Computed values

a vertical WSe2/InSe heterostructure of monolayers was studied in HSE06 with r²SCAN's spin-orbit shift, where its theoretical band gap E_g of the bottom layer equals 2.39 eV and its theoretical band gap E_g of the top layer equals 1.72 eV.
Within r2SCAN, Mn6GeSi in P4/mmm, No. 123 is found to have a K_0 of 139 GPa.
BaPbO3(121)/cubic ZrO2(110) was studied in r²SCAN+rVV10 with HSE06 band edges, where its VBO (film − the substrate) equals 0.325 eV and its CBO (film − the substrate) equals -4.15 eV.
a film of Mg3Nb6O11(10-10) on FeSi2(110) was studied in r²SCAN+rVV10, where its work of separation equals 2.17 J/m2, its shortest film–substrate distance equals 1.74 Å and its dipole potential step across the interface equals -1.21 eV.
Fm-3m Au(111) on R-3m NaInS2(10-14) was studied in r²SCAN+rVV10, where its shortest film–substrate distance equals 2.66 Å and its dipole potential step across the interface equals 1.09 eV.
a Cu contact to CdS(0001) was studied in r²SCAN with HSE06 band edges (remark: this method failed a lab check: a barrier's change between two contacts on one III–V crystal; this method failed a lab check: a barrier's change between two nitrides or other such compounds on Si or Ge), where its Φ_Bn equals 0.361 eV and its Φ_Bp equals 1.80 eV. Experiment gives Cu on CdS a Schottky barrier for electrons of 0.5 eV (typical value).
Within r²SCAN+rVV10, a film of KDyS2(0001) on AgCuS(100) is found to have a work of separation of 0.638 J/m2, a shortest film–substrate distance of 2.48 Å and a dipole potential step across the interface of -3.32 eV.
a film of Na(110) on AuSn(10-11), coincidence cell 2 was studied in r²SCAN+rVV10, where its work of separation equals 1.48 J/m2, its shortest film–substrate distance equals 2.94 Å and its contact potential V_c equals -1.75 eV.